Within RPBE, the fluorite CoSi₂ Σ17 (1 5̄ 5)/(7̄ 1̄ 1) asymmetric 61.9° grain boundary doped with interstitial carbon (stability rank 1 (of 107 sites, from the most stable down) by ML interatomic potential, 0.99 solute atoms per nm² of area) (remark: not checked against measurements; may depend on the cell's size) is found to have a segregation energy from its most stable site in bulk CoSi2 (negative if bound) of -0.69 eV.